{"formula": "Ga3InO6", "sg": "Cm", "case": "under biaxial strain of +4.5% in the (001) plane", "xc": "PBE+D3(BJ)", "effective mass of electrons [m0]": 0.17}
{"formula": "MoS2", "case": "2D sheet", "xc": "GGA-PBEsol", "ionization energy [eV]": 5.9}